Calculated properties

* Hg2SeS (C2/m): DFT (r2SCAN) (remark: without LO-TO splitting) highest optical phonon frequency at Γ 317 cm-1
* tetragonal ordered W0.5Mo0.5Pt2 (P4/mmm, #123), uniaxially strained by +2.4% along [001], zero transverse strain: hybrid DFT (HSE06) calculated band gap E_g 0.00 eV
* MgZrZn (P4/nmm), +2.4% biaxial strain in the (001) plane: HSE12s N(E) within ~0.2 eV of E_F 0.614 states/eV per atom, direction-averaged in-plane stress σ_ip (positive for tension) -0.485 GPa
* Al2S3 (Cc): DFT-PBEsol highest zone-center phonon frequency of the computed cell 497.2 cm-1
* cubic W-Mo compound WMo2 (Fd-3m, #227), cell parameters taken from WCr2: DFT (r2SCAN) calculated band gap E_g 0.00 eV
* monoclinic ordered Bi2Te2Se0.5S0.5 (P2/m, #10): LDA (VWN) calculated minimum direct band gap 0.227 eV
* ZrPd2In (Fm-3m): MS-B86bl calculated band gap E_g 0.00 eV [expt.: band gap 0 eV (Heusler, a metal, no gap)]
* trigonal Pt-Rh compound PtRh2 (P-3m1, #164): MACE-MPA-0 (machine-learned potential) mean atomic volume 14.6 A^3/atom
* monoclinic Mg2V2O7 (magnesium pyrovanadate) (C2/m, #12): r2SCAN-L calculated band gap E_g 2.60 eV
* Cu2SnTe3 (Imm2), +1.6% biaxial strain in the (001) plane, other dimensions held: hybrid DFT (HSE06) (remark: doubtful) calculated minimum direct band gap 0.231 eV
* monoclinic BaSrBiSbO6 (Cm, #8): DFT-PBEsol harmonic average of the effective mass of holes over crystal directions 0.987 m_e, highest zone-center phonon frequency of the computed cell 650.6 cm-1
* Na2YScSe3S (Pm): hybrid DFT (HSE06) mean atomic volume 23.6 A^3/atom
* orthorhombic ordered Cd0.5Zn0.5Te (Pmm2, #25), (001) in-plane biaxial strain of +2%, no out-of-plane cell relaxation: hybrid DFT (HSE06) calculated band gap E_g 1.59 eV
* wurtzite cadmium oxide: DFT-PBEsol highest zone-center phonon frequency of the computed cell 463.5 cm-1
* hexagonal Zr5VC2N4 (P-6m2, #187): PET-OMAD-S (machine-learned potential) single-crystal elastic constant C44 99.95 GPa, isotropic Poisson ratio (VRH) 0.265, longitudinal sound velocity v_l (polycrystalline) 7.583 km s⁻¹, v_t (polycrystal) 4.290 km s⁻¹, Debye temperature (elastic) 629.6 K
* rhombohedral gold iridium sulfide AuIrS2 (R-3m, #166), uniaxially strained by +2% along [0001], zero transverse strain: RS-DDH calculated band gap E_g 1.58 eV